According to LDA, NaIn2I3 (Immm) (-4.5% biaxial strain in the (010) plane) (remark: doubtful) has an average high-frequency dielectric constant of 8.095 and a mean long-wavelength refractive index of 2.845.
At the AK13 level, Mg2GaPN4 (Pmn21, No. 31) (biaxially strained by -1.6% in the (001) plane) shows an average high-frequency dielectric constant of 4.047 and a mean long-wavelength refractive index of 2.012.
According to PBEsol, InGa2P3 (Cmc21, No. 36) (biaxially strained by +2.4% in the (100) plane) (remark: doubtful) has an average high-frequency dielectric constant of 11.05 and a mean long-wavelength refractive index of 3.324.
According to PBEsol, Ca3SbBrCl2 (P4/mmm, No. 123) has an average high-frequency dielectric constant of 4.944 and a mean long-wavelength refractive index of 2.224.
At the PBEsol level, barium metaniobate (BaNb2O6) (Pbam, No. 55) shows an average high-frequency dielectric constant of 5.399 and a mean long-wavelength refractive index of 2.324.
At the r²SCAN+D3(BJ)-ATM level, KRbSrCd2S4 (Cm, No. 8) shows an average high-frequency dielectric constant of 4.067 and a mean long-wavelength refractive index of 2.017.
According to PBEsol, CdZn3SeTe3 (Amm2, No. 38) (biaxially strained by +1% in the (010) plane) (remark: doubtful) has an average high-frequency dielectric constant of 8.880 and a mean long-wavelength refractive index of 2.980.
According to PBEsol, LiNbIrGa (F-43m, No. 216) (remark: doubtful) has an average high-frequency dielectric constant of 24.13, a κ_l,avg (300 K) of 19.98 W/(m·K), a directionally averaged lattice thermal conductivity at 300 K without isotope scattering of 20.56 W/(m·K) and a mean long-wavelength refractive index of 4.912.
At the r²SCAN+D3(BJ) level, Ra4AsP3H4 (R3m, No. 160) (remark: doubtful) shows an average high-frequency dielectric constant of 5.666 and a mean long-wavelength refractive index of 2.380.
At the PBEsol level, Na3AuO (Pm-3m, No. 221) (remark: doubtful) shows an average high-frequency dielectric constant of 6.458 and a mean long-wavelength refractive index of 2.541.
According to PBEsol, AgSc2BiSe2 (I-4m2) (remark: doubtful) has an average high-frequency dielectric constant of 8.823 and a mean long-wavelength refractive index of 2.970.
At the PBEsol level, Mg2HgZnS4 (R3m) (remark: doubtful) shows an average high-frequency dielectric constant of 5.805, a κ_l,avg (300 K) of 3.649 W/(m·K), a phonon thermal conductivity κ_ph in the plane normal to c at 300 K of 4.965 W/(m·K), a directionally averaged lattice thermal conductivity at 300 K without isotope scattering of 3.745 W/(m·K) and a mean long-wavelength refractive index of 2.409.
At the r2SCAN level, Ra4Sr2Se5S (C2/m, No. 12) shows an average high-frequency dielectric constant of 4.597 and a mean long-wavelength refractive index of 2.144.
At the PBEsol level, HgZn5S3Se3 (P3m1, No. 156) (remark: doubtful) shows an average high-frequency dielectric constant of 7.540, a κ_l,avg (300 K) of 3.545 W/(m·K), a phonon thermal conductivity κ_ph in the plane normal to c at 300 K of 4.600 W/(m·K), a phonon thermal conductivity along the c-axis at 300 K of 1.436 W/(m·K), a directionally averaged lattice thermal conductivity at 300 K without isotope scattering of 3.654 W/(m·K) and a mean long-wavelength refractive index of 2.746.
According to HLE16, KBiO2 (C2/c, No. 15) has an average high-frequency dielectric constant of 3.369 and a mean long-wavelength refractive index of 1.835.
At the r²SCAN+D3(BJ)-ATM level, Sr2CuInO3S (P4/nmm) (remark: doubtful) shows an average high-frequency dielectric constant of 4.915 and a mean long-wavelength refractive index of 2.217.
At the LDA level, Be3HgTe4 (P-43m, No. 215) (remark: doubtful) shows an average high-frequency dielectric constant of 9.255 and a mean long-wavelength refractive index of 3.042.
According to PBEsol, AgHgPO4 (Pc, No. 7) (remark: doubtful) has an average high-frequency dielectric constant of 4.024 and a mean long-wavelength refractive index of 2.006.
According to r2SCAN, SrInGaSe4 (I222, No. 23) has an average high-frequency dielectric constant of 5.885 and a mean long-wavelength refractive index of 2.426.
At the r2SCAN level, ScZnRhO4 (Imma, No. 74) (remark: doubtful) shows an average high-frequency dielectric constant of 5.407 and a mean long-wavelength refractive index of 2.325.
At the PBEsol level, CsVCl6 (F-43m, No. 216) (remark: doubtful) shows an average high-frequency dielectric constant of 3.728 and a mean long-wavelength refractive index of 1.931.
According to HLE16, aluminum selenide (Al2Se3) (Cc, No. 9) (biaxially strained by -2% in the (001) plane) has an average high-frequency dielectric constant of 4.858 and a mean long-wavelength refractive index of 2.204.
According to SOGGA, LiTlCl2 (Cmcm) (+3% biaxial strain in the (010) plane) has an average high-frequency dielectric constant of 3.616 and a mean long-wavelength refractive index of 1.901.
At the r2SCAN level, Cs2Rb2BeAsP (R3m, No. 160) (+2.25% biaxial strain in (0001), no Poisson relaxation) (remark: doubtful) shows an average high-frequency dielectric constant of 4.317 and a mean long-wavelength refractive index of 2.078.